Simulation summary

We ran r2SCAN on a tantalum–carbon defect pair (Ta_Hf–C_O) in hafnium zirconate (HfZrO4) (Pc) (+3 charge state, polar o-phase, Hf and Zr ordered on alternate (001) planes, O site with O–Hf = 2.04–2.13 Å (×2) and O–Zr = 2.17 Å (×1)) (remark: such values missed their lab check, which had only other elements) and found that its initial-state Hf 4f core-level binding energy shift relative to the pristine crystal for an atom 2.9 Å from the defect center is 0.10 eV, its initial-state Zr 3d core-level binding energy shift relative to the pristine crystal for an atom 3.0 Å from the defect center is 0.56 eV, its initial-state Zr 3d core-level binding energy shift relative to the pristine crystal for an atom 3.2 Å from the defect center is 0.63 eV and its initial-state Zr 3d core-level binding energy shift relative to the pristine crystal for an atom 3.7 Å from the defect center is 0.63 eV.

When a scandium–sulfur defect pair (Sc_Hf–S_O) in m-hafnium(IV) oxide (net charge +3, at the O lattice position having 3 Hf atoms 2.04 to 2.14 Å away) is calculated with r2SCAN (remark: such values missed their lab check, which had only other elements), the initial-state Hf 4f core-level binding energy shift relative to the pristine crystal for an atom 3.0 Å from the defect center is 0.64 eV, the initial-state Hf 4f core-level binding energy shift relative to the pristine crystal for an atom 3.1 Å from the defect center is 0.83 eV, the initial-state Hf 4f core-level binding energy shift relative to the pristine crystal for an atom 3.6 Å from the defect center is 0.90 eV and the initial-state Hf 4f core-level binding energy shift relative to the pristine crystal for an atom 3.8 Å from the defect center is 0.76 eV.